HSE06-D3//r²SCAN+rVV10 gives Hf(OiPr)4 adsorbed on Si(100)-(2×1), with one H on each dimer atom (coverage 0.42 per nm², intact) (remark: not checked against measurements; counts from the monomer, though the vapour can be largely dimers) an electronic adsorption energy ΔE_ads, exothermic negative of -0.94 eV.